formula, space group, method, theoretical density [g/cm^3], formation energy ΔEcp relative to the most competing phases [meV/atom], cohesive energy [eV per atom], total density of states (TDOS) at EF [per eV per atom]
IrCrSi2, P2_1/c, r²SCAN, 9.23, 102, 5.43, 0.31